First-principles data

crystal, space group, theory, calculated band gap [eV]
CO₂ (carbon dioxide), P6₂22, mBJ, 7.84